Computed values

gas-phase dissociation SiH2(OtBu)⁻ → SiH2 + OtBu⁻; ωB97M-V//ωB97X-D3(BJ) (remark: not checked against measurements); dissociation energy at 0 K: 3.17 eV
oxidation of the silicon model compound Si(SiH3)F2–H at the Si–H bond with AcOOH in water, stepwise oxidative pathway, 1 M etchant, 3 added explicit waters; ωB97M-V/SMD//B3LYP-D4 (remark: this method missed its lab check); Gibbs energy barrier at 25 °C (largest rise from the reactants or any minimum reached first): 76.2 kJ/mol; log10 of the Eyring rate per bond in s⁻¹ (25 °C, 1 mol/L of etchant): -0.5; log10 of the second-order Eyring rate constant per bond in L mol⁻¹ s⁻¹ (25 °C, dilute limit): -0.5
FeSi-type RuSi (space group P213), bromine incorporated on the silicon sublattice (BrSi); DD-RSH-CAM (remark: a further charge may be stable; this method missed its lab check); highest stable charge: 1 e; lowest stable charge: 0.00 e
cubic BAs, cobalt incorporated on the boron sublattice (CoB), defect charge -1, spin moment 3 μ_B, concentration 1·10²⁰ cm⁻³, neglecting scattering by free electrons and holes; PBEsol (partly with r2SCAN force constants) + T-matrix and Boltzmann transport (remark: the same calculation in r2SCAN missed its lab check on dopants that give free carriers; leaves out scattering by the defect's spin or reorientation; from a small supercell, whose images affect the defect strongly); lattice thermal conductivity at 300 K (free paths limited by boundaries to 20 nm): 18.2 W/(m K); lattice thermal conductivity at 300 K (free paths limited by boundaries to 100 nm): 48.4 W/(m K); lattice thermal conductivity at 300 K (free paths limited by boundaries to 1000 nm): 96.3 W/(m K)
La-doped wurtzite Al0.75Sc0.25N with La on 16.7% of cation sites, (0001) film, in-plane biaxial strain -3%, a single quasi-random Al28Sc12La8N48 configuration; r2SCAN+rVV10 (remark: not checked against measurements); longitudinal sound speed along c at open circuit: 7.99 km/s
monoclinic ZrO2, beryllium at an interstitial site (Be_i), in the lowest-lying minimum on its diffusion path; r2SCAN meta-GGA (remark: energies and stresses disagree on it; not checked against measurements); relaxation volume (charge +2, Fermi level at the valence band top): -0.7 Å³; relaxation volume (charge +2, Fermi level at the conduction band bottom): -0.4 Å³
an O vacancy near the interface of SiO2 on 4H-SiC(1-100), 4.6 Å into the amorphous SiO2 from interface 2, at a site bonded to 2 Si; TASK (remark: one site in one model; the same calculation in HSE06 missed its lab check); transition level above valence band of 4H-SiC (+1/0): 1.92 eV
isolated neutral O–Y atom pair, lowest-energy state found, with respect to the isolated atoms; scalar-relativistic PBE0 (remark: not checked against measurements); interaction energy (1 Å apart): 38.23 eV; interaction energy (1.1 Å apart): 19.74 eV; interaction energy (1.2 Å apart): 8.667 eV; interaction energy (1.3 Å apart): 1.820 eV; interaction energy (1.4 Å apart): -2.459 eV; interaction energy (1.5 Å apart): -5.058 eV
hydroxylated α-Al2O3(0001), with 15.3 bridging OH per nm², reaction O-H* + Si(OEt)4 → O-Si(OEt)3* + EtOH (first ligand exchange), 1.37 nm² cell; r2SCAN+rVV10 (remark: not checked against measurements); adsorption energy before reaction (negative if bound): -1.07 eV; reaction energy (from the separated reactants to the separated products): -0.67 eV; reaction energy (from the separated reactants to the separated products, at the best site found): -0.84 eV; reaction energy (from the separated reactants to the adsorbed products, before desorption): -1.54 eV; desorption energy of the gaseous product: 0.87 eV
low-density non-crystalline InGaZnO4 (mass density 5.53 g/cm³), O atom (bonded to 1 In, 2 Ga and 1 Zn; 3.66 Å from the defect) at an O vacancy (charge 0; the missing O was bonded to 1 Ga and 3 Zn; nearest metals Zn at 1.7 Å, Ga at 1.8 Å, Zn at 2.2 Å, Zn at 3.3 Å and Zn at 3.5 Å); r2SCAN meta-GGA (remark: not checked against measurements; a learned potential made the glass; with the core hole its sign may differ); initial-state O 1s binding-energy shift (relative to its element's mean in the defect-free film): 0.01 eV; initial-state O 1s binding-energy shift (relative to the same atom without the defect): -0.14 eV
interstitial H in non-crystalline Ga-Zn oxide of metal ratio Ga:Zn = 2:1, mean across 8 OH sites, each with 1 Ga and 2 Zn next to its O, Fermi level at the bottom of the conduction band, with respect to ½H2; HSE06 hybrid DFT (remark: a learned potential made the glass; not checked against measurements); formation energy (charge +1): 0.00 eV
Si4O5N2 (amorphous), one H2O molecule; transition-state theory on r2SCAN+rVV10 (remark: not checked against measurements; a learned potential made the glass; for the intact gas, which may also react with the glass; uncertain by an order of magnitude or more; a real film may be far more permeable; in some cells a lower path may be missing, or the top is approximate, as no saddle converged); log10 of the permeability in mol/(m s Pa) (dilute gas, 200 °C, median over 5 cells): -23.5; log10 of the permeability in mol/(m s Pa) (dilute gas, 400 °C, median over 5 cells): -21.1; log10 of the permeability in mol/(m s Pa) (dilute gas, 900 °C, median over 5 cells): -18.4
(101) surface of α-cristobalite SiO2 bearing 2.4 trimethylsiloxy and 2.4 OH groups per square nanometer, O atom (in a molecule with no bond to the surface; bonded to H and C; donating an H bond to O) of intact adsorbed acetylacetone (enol), 0.61 nm⁻² coverage; PBEsol ΔSCF on r2SCAN+rVV10 geometries (remark: not checked against measurements; one of several forms of this termination; at best metastable, as a reacted form is lower); core-level O 1s binding-energy shift (relative to O bonded to H and C in gaseous Hacac): -0.26 eV
In-Ga-Zn oxide (amorphous, 1:1:2 metal atomic ratio), Zn atom (bonded to 5 O; 3.94 Å from the defect) at interstitial H (charge -1; as a hydroxyl; nearest metals Ga at 2.3 Å, Zn at 2.4 Å, Zn at 2.5 Å, Ga at 2.6 Å and In at 2.8 Å); HSE06 on r2SCAN geometries (remark: such values missed their lab check; a learned potential made the glass; metals trap two of the electrons, and in HSE06 such forms are almost never as stable as charge +1; includes a lasting rearrangement of the glass); quadrupole coupling C_Q of ⁶⁷Zn: 17.9 MHz
the reaction CO2* → CO* + O* on Al-terminated γ-TiAl(110); harmonic transition-state theory on rev-vdW-DF2 (remark: this method missed its lab check on barriers); log10 of the forward rate constant in s⁻¹ (200 °C): 13.0; log10 of the forward rate constant in s⁻¹ (300 °C): 13.0; log10 of the forward rate constant in s⁻¹ (400 °C): 13.1; log10 of the backward rate constant in s⁻¹ (300 °C, per site at unit coverages): -2.5; log10 of the reaction probability per collision from the gas (300 °C): 0.0
AlN, sodium at an interstitial site (Na_i); DD-RSH-CAM; distance from the Na atom to its nearest neighbour, N (charge +1): 2.09 Å
clean bixbyite Y2O3(111) surface, O atom (in C2H3O2; bonded to C, and to Y of the surface) of reacted acetic acid (split into C2H3O2 (on Y) and H (on O)), 0.52 nm⁻² coverage; r2SCAN ΔSCF on r2SCAN+rVV10 geometries (remark: not checked against measurements; other products may be lower); core-level O 1s binding-energy shift (relative to O bonded to C in gaseous AcOH): -1.34 eV; initial-state part of the O 1s shift (relative to O bonded to C in gaseous AcOH): 0.28 eV; final-state (screening) part of the O 1s shift (relative to O bonded to C in gaseous AcOH): -1.62 eV
rutile SnO2, sulfur incorporated on the oxygen sublattice (SO), μ_i = μ_i(pure element) for every species; rev-vdW-DF2 with HSE06 band edges (remark: not checked against measurements); formation energy with Fermi level in mid gap: 4.41 eV; most stable charge with Fermi level in mid gap: 0.00 e
reaction Al(C2H5)2* + NiCl2* → Al(C2H5)2Cl* + NiCl* on the Al/Ni-terminated NiAl(110) surface; harmonic transition-state theory on RPBE//rev-vdW-DF2 (remark: the saddle is only one stage's, and another may be higher; DFT didn't follow the whole path); log10 of the forward rate constant in s⁻¹ (200 °C, per site at unit coverages): 6.1; log10 of the forward rate constant in s⁻¹ (300 °C, per site at unit coverages): 7.1; log10 of the forward rate constant in s⁻¹ (400 °C, per site at unit coverages): 7.8; log10 of the backward rate constant in s⁻¹ (300 °C, per site at unit coverages): 7.8
second intermediate in the aqueous cleavage of the Si-N bond of Si(NHSiH3)(OSiH3)(OH)-NHSiH3 (a cluster model of silicon oxynitride) by HF, 3 further explicit waters, etchant at 1 mol/L, associative path; at this point: adduct; ωB97M-V/SMD//B3LYP-D4; Si-N Wiberg bond order (bond to the leaving group): 0.40; intrinsic atomic orbital charge on the central Si: 1.84 e; intrinsic atomic orbital charge on the leaving N: -0.94 e; Si-F Wiberg bond order (new bond): 0.49
pristine Ru(0001), reaction Ru(EtCp)2 → C14H17Ru* + H* (by C-H scission; Ru(EtCp)2 = bis(ethylcyclopentadienyl)ruthenium) at a full inhibitor layer of methanesulfonic acid (bound by MeSO3H → CH3SO3* + ½ H2; 5.7 per nm²), in-plane cell area 1.57 nm²; r2SCAN+rVV10 (remark: not checked against measurements; an inhibitor lifts off the surface, over an unknown barrier; includes a rearrangement of the surface; the inhibitors move aside, over an unknown barrier); transition-state energy (relative to the separated reactants): 1.63 eV; activation barrier (from the adsorbed state): 2.47 eV; shift of the transition-state energy by the inhibitor (inhibited less uninhibited surface, each at its best site): 3.92 eV
fluorinated monoclinic ZrO2(-111), with 18.0 F per nm², reaction Zr* + 4 F* + 2 H2(g) → Zr vacancy + ZrH2F2(g) + 2 HF(g) at a top Zr atom (originally bonded to already come out onto the surface, 6.4 Å from its site, and has 6 F), in a rebuilt form of the surface, 1.33 nm² cell; ωB97M-V//r2SCAN+rVV10 (remark: r2SCAN+rVV10 missed its lab check on which materials etch; the surface has many rebuilt forms, and lower ones may exist; the surface is metastable, as it has a lower form); overall reaction energy per atom removed: 6.90 eV
(001)-oriented ferroelectric PbTiO3 film (P4mm) sandwiched between short-circuited iridium-terminated IrAl(001) electrodes, PbO-terminated film of 17 cation planes, IrAl electrodes (CsCl structure) coherently strained to the film, sharp interfaces, monodomain; PBEsol with a finer k-mesh on r2SCAN+rVV10 geometries (remark: the same calculation in HSE06 missed its lab check; the electrode is strained by up to 8.3%; sensitive to the k-mesh); electron barrier (interface that the polarization points away from): 0.66 eV; electron barrier (interface that the polarization points toward): 0.70 eV; hole barrier (interface that the polarization points away from): 1.02 eV; hole barrier (interface that the polarization points toward): 0.99 eV
fcc Ca, r2SCAN-relaxed structure; LAK; product ρλ of resistivity and mean free path (constant mean free path): 14.1 ×10⁻¹⁶ Ω m²
sigma-phase Ta2Al; r2SCAN+rVV10//rev-vdW-DF2; formation energy: -0.3 eV/atom [experiment: formation enthalpy = -34.2 kJ/mol (298 K, Knudsen effusion mass spectrometry)]
reaction of adsorbed NbCl5 with adsorbed H to form adsorbed NbCl4 and adsorbed HCl on the Si-terminated (10-12) facet of NbSi2; harmonic transition-state theory on optB88-vdW//rev-vdW-DF2 (remark: the same calculation in rev-vdW-DF2 missed its lab check on barriers; a lower path, on which other bonds change too, may exist); log10 of the forward rate constant in s⁻¹ (200 °C, per site at unit coverages): -7.7; log10 of the forward rate constant in s⁻¹ (300 °C, per site at unit coverages): -3.9; log10 of the forward rate constant in s⁻¹ (400 °C, per site at unit coverages): -1.3; log10 of the backward rate constant in s⁻¹ (300 °C, per site at unit coverages): 2.6
diamond cubic Si (space group Fd-3m), Sn on Si's site next to interstitial H, net spin 0 μB at charge +1 and 1 μB at charge 0, in a metastable form at charge +1; HISS + one-dimensional multiphonon theory with HSE06 coupling (remark: one charge is never the lowest (negative U); such values missed their lab check badly, and real capture can be far faster); direct multiphonon capture cross-section at 300 K (hole capture at charge 0): 4.8e-14 cm²
the reaction MoF5(g) + 13/2 SiH2I2(g) → MoSi2(s) + 5/4 SiF4(g) + 13/4 SiI4(g) + 13/2 H2(g); optB88-vdW//rev-vdW-DF2 (remark: this method missed its lab check, putting depositions too far uphill); electronic reaction energy: -7.06 eV; reaction free energy with each gas at 1 bar (200 °C): -8.04 eV; reaction free energy with each gas at 1 bar (300 °C): -8.21 eV; reaction free energy with each gas at 1 bar (400 °C): -8.39 eV
isolated neutral Mg–Br atom pair, lowest-energy spin-unrestricted solution found; scalar-relativistic r2SCAN; net number of unpaired spins (2 Å apart): 1; net number of unpaired spins (2.2 Å apart): 1
alpha-BeO, V_Be, charge state -2, free-carrier scattering neglected, directionally averaged; HSE06 (partly with r2SCAN force constants) + T-matrix and Boltzmann transport (remark: the same calculation in r2SCAN missed its lab check on dopants that give free carriers; the defect's scattering is probably a little low; a lower structure may have been missed; this charge state may not be the stable one); lattice thermal conductivity at 300 K (1e17 defects/cm³): 382 W/(m K); lattice thermal conductivity at 300 K (1e18 defects/cm³): 377 W/(m K); lattice thermal conductivity at 300 K (1e19 defects/cm³): 338 W/(m K); lattice thermal conductivity at 300 K (1e20 defects/cm³): 192 W/(m K); lattice thermal conductivity at 300 K (1e21 defects/cm³): 68.9 W/(m K)
O-site Cl in amorphous In-Ga mixed oxide ([In]:[Ga] = 2:1), E_F at CBM, vs. ½Cl2 and ½O2, original O-site coordination: 1 Ga (1.85 Å) + 2 In (2.07, 2.11 Å); HSE06 hybrid DFT (remark: a learned potential made the glass; not checked against measurements; one site in one model; may include the glass's own relaxation); formation energy (charge +1): 1.85 eV; formation energy (charge -1): 4.99 eV
amorphous In-Ga-Zn oxide (In:Ga:Zn = 10:1:1), Ga atom (bonded to 4 O; 3.46 Å from the defect) at interstitial H (charge -1; as a hydroxyl; nearest metals Ga at 2.4 Å, In at 2.4 Å, Zn at 2.6 Å, In at 2.8 Å and In at 3.1 Å); r2SCAN meta-GGA (remark: such values missed their lab check; a learned potential made the glass; metals trap two of the electrons, and in HSE06 such forms are almost never as stable as charge +1; includes a lasting rearrangement of the glass; the sign means little, as η is near 1); quadrupole coupling C_Q of ⁷¹Ga: -16.6 MHz; field-gradient asymmetry η: 0.99